{"formula": "IrRuCaSi2", "sg": "#119", "case": "neutral missing Ca atom (v_{Ca}), 25-atom cell", "xc": "r2SCAN", "electronic DOS in a window of about ±0.4 eV centered on the Fermi energy [states/eV per atom]": 0.384}
{"formula": "Ge2SnTe4", "sg": "C2/m", "case": "(110) surface, 11.6 Å film", "xc": "r2SCAN", "work function φ [eV]": 4.86}
{"formula": "HgS", "sg": "#59", "experiment": "HgS (P3121): band gap = 2.1 eV (red form)", "xc": "HSE06", "calculated band gap [eV]": 0.76}
{"formula": "CoV5 (010) surface", "sg": "#65", "case": "18.3 Å film", "xc": "LDA", "remark": "doubtful: it includes the strain energy of another functional's geometry", "surface formation energy [J/m^2]": 3.45}
{"formula": "BaGaP2O8", "sg": "P-3", "case": "Ge substituting for P, 1 in 6", "xc": "r2SCAN", "ΔE_sub [eV]": 5.99}
{"formula": "AgCuAl4", "sg": "P3m1", "case": "neutral Ag-on-Al antisite (site 4 of 4), 24-atom cell", "xc": "PBEsol", "electronic DOS in a window of about ±0.4 eV centered on the Fermi energy [states/eV per atom]": 0.332}
{"formula": "Sc6Au5Ag", "sg": "Cmmm", "case": "(010) surface, 21.5 Å film", "xc": "HSEsol", "work function φ [eV]": 3.75}
{"formula": "WSTe", "sg": "#160", "case": "2D sheet, 1 layer", "xc": "r2SCAN+D3(BJ)", "remark": "doubtful", "ionization potential [eV]": 5.89}
{"formula": "GaYF6", "sg": "#225", "case": "neutral missing Ga atom (v_{Ga}), 32-atom cell", "xc": "mTASK", "total spin moment m_s of the cell [μB]": 3, "highest spin magnetic moment among all atomic sites [μB]": 0.453}
{"formula": "Al6PtBa", "sg": "#123", "case": "neutral Al-on-Pt antisite (Al_{Pt}), 32-atom cell, from the pure elements", "xc": "HSE06", "remark": "doubtful: it includes the strain energy of another functional's geometry", "defect formation energy [eV]": 3.20}
{"formula": "Pd2Sc3 (110) surface", "sg": "#123", "case": "4.6 Å film", "xc": "HSE06", "remark": "doubtful: it includes the strain energy of another functional's geometry", "surface formation energy [J/m^2]": 1.12}
{"formula": "W4MoS6Te4", "sg": "Cm", "case": "sheet, 1 layer", "xc": "MS0", "remark": "doubtful", "ionization potential [eV]": 4.97}
{"formula": "AuRh2Y2", "sg": "#127", "xc": "PBEsol", "elastic constant C33 [GPa]": 157.0, "elastic constant C44 [GPa]": 42.59, "Poisson's ratio ν_H in the Hill approximation": 0.365, "longitudinal wave velocity of the polycrystalline aggregate [km s⁻¹]": 4.168, "aggregate shear-wave velocity V_S [km s⁻¹]": 1.921, "Debye temperature from elastic constants [K]": 239.2}
{"formula": "InCdRbCl6 (11-20) surface", "sg": "#149", "case": "13.3 Å film", "xc": "HISS", "ionization potential [eV]": 8.88}
{"formula": "AlCo3Mn2 (010) surface", "sg": "#65", "case": "11.9 Å film", "xc": "optB88-vdW", "electronic DOS in a window of about ±0.2 eV centered on the Fermi energy [states/eV per atom]": 0.766, "spin polarization around the Fermi energy [%]": 23.56, "highest spin magnetic moment among all atomic sites [μB]": 3.106}
{"formula": "ordered Mg0.25Zn0.75Se", "sg": "#215", "case": "neutral missing Se atom (v_{Se}), 32-atom cell, from the pure elements", "xc": "LDA", "remark": "doubtful: it includes the strain energy of another functional's geometry", "defect formation energy [eV]": 4.28}
{"formula": "FeYF6 (100) surface", "sg": "#12", "case": "10.5 Å film", "xc": "HISS", "highest spin magnetic moment among all atomic sites [μB]": 4.317}
{"formula": "NbMoS4", "sg": "Pmmn", "case": "sheet, 1 layer", "xc": "HSE06+D3(BJ)", "electronic DOS in a window of about ±0.2 eV centered on the Fermi energy [states/eV per atom]": 0.252}
{"formula": "ZrGe2O6 (11-20) surface", "sg": "#162", "case": "9.8 Å film", "xc": "r2SCAN", "electron affinity χ [eV]": 3.63}
{"formula": "ordered HfS1.5Se0.5", "sg": "#11", "case": "2D sheet, 2 layers", "xc": "r2SCAN+rVV10", "electron affinity χ [eV]": 5.09}
{"formula": "PtCoF6", "sg": "#148", "case": "Ga-on-Co substitution (Ga_{Co}), 1 in 4", "xc": "r2SCAN+rVV10", "ΔE_sub [eV]": -1.27}
{"formula": "SnZrTe10", "sg": "#38", "xc": "r2SCAN+rVV10", "average distance d_avg from Sn to the 8 nearest atoms [Å]": 3.172}
{"formula": "ordered In0.8Al0.2Sb (100) surface", "sg": "#119", "case": "6.9 Å film", "xc": "PBEsol", "ionization potential [eV]": 4.64}
{"formula": "RuLaSbO6 (11-20) surface", "sg": "#149", "case": "5.3 Å film", "xc": "HSE06", "mean nearest-neighbour distance [Å]": 1.884, "extent of the slab's atomic coordinates along the surface normal [Å]": 4.665, "closest atom–atom distance [Å]": 1.716}
{"formula": "AlGeTe3", "case": "sheet", "xc": "LDA", "electron affinity χ [eV]": 4.42}
{"formula": "NaPoSe2", "sg": "#141", "xc": "r2SCAN", "a-axis length [Å]": 6.035, "cell length c [Å]": 11.90, "crystal density [g/cm³]": 5.973, "mean nearest-neighbour distance [Å]": 2.903, "closest atom–atom distance [Å]": 2.864}
{"formula": "Sc2Sb2Se3Te3", "case": "Pb substituting for Sb (3-fold site) in a sheet, 25% Pb", "xc": "r2SCAN", "vertical height h between the lowest and highest atoms [Å]": 7.229, "average distance from the dopant site to its 3 nearest neighbors [Å]": 2.957, "per-atom area change ΔA/A_0 [%]": -1.419}
{"formula": "Sn4AgSb5", "sg": "#139", "case": "neutral Sn-on-Ag antisite (Sn_{Ag}), 50-atom cell", "xc": "rSCAN", "electronic DOS in a window of about ±0.4 eV centered on the Fermi energy [states/eV per atom]": 0.436}
{"formula": "LuIrAl", "sg": "P-62m", "case": "(10-10) surface, 6.0 Å film", "xc": "HSE06", "calculated band gap [eV]": 0.00}
{"formula": "double perovskite RhLa2MgO6 (010) surface", "case": "8.4 Å film", "xc": "HSE06", "magnetization M [μB per atom]": 0.10}
{"formula": "Bi3Rh4PS4", "sg": "#146", "xc": "WC", "orientationally averaged effective hole mass (harmonic average) [mₑ]": 0.393, "median of the optical transition energies [eV]": 2.082}
{"formula": "BiCa2AsO6", "sg": "#36", "xc": "LDA", "calculated band gap [eV]": 3.20}